DFT results

* Sn3PbGe4Si4 (P1): MACE-MPA-0 (machine-learned potential) formation energy 0.11 eV/atom
* rhombohedral BiAlO3: DFT (r2SCAN) lowest zone-center optical phonon frequency (negative if imaginary) 76.87 cm-1, relative permittivity εr (electronic contribution, averaged over directions) 5.428, directionally averaged long-wavelength refractive index 2.330, birefringence n∥ − n⊥ relative to the optic axis -0.062
* cubic Ag1 Au4 Sr1 (F-43m): DFT (r2SCAN) density 13.21 g cm⁻³, mean nearest-neighbour distance 2.947 Å, length of lattice vector a 7.908 Å, ⟨dNN⟩ (Au site, 6-fold coordination) 2.796 Å
* HgPb2Cl4 (C2/m): vdW-DF3-opt2 calculated band-gap energy 1.81 eV
* Hg2Br3I (Cm), at 0.5 GPa: HSE06+D3 calculated minimum direct band gap 2.908 eV
* cubic B1 In1 Ti3 (Pm-3m): hybrid DFT (HSE06) calculated band-gap energy 0.00 eV
* Fe2BC (Amm2): DFT (PBEsol) volume per atom 7.5 Å³/atom
* hexagonal Cr1 Ni1 P1 (P-62m): HSEsol volume per atom 11.7 Å³/atom
* hexagonal tantalum ditelluride (TaTe2) (P63/mmc), cell parameters taken from VTe2: DFT-LDA density of electronic states g(E) within roughly 0.2 eV on either side of the Fermi level 0.807 states/eV per atom
* triclinic Ge2 S5 Sn1 Te1 (P1): r2SCAN+SOC calculated band-gap energy 0.45 eV
* triclinic H4 K4 S3 Te1 (P1): rev-vdW-DF2 calculated band-gap energy 1.06 eV
* A15 Ta3Au (Pm-3n), +1% [001] uniaxial strain: DFT (r2SCAN) density of electronic states g(E) within roughly 0.2 eV on either side of the Fermi level 1.383 states/eV per atom, strain energy 1.840 meV atom⁻¹, σ_uniaxial (tensile > 0) 3.464 GPa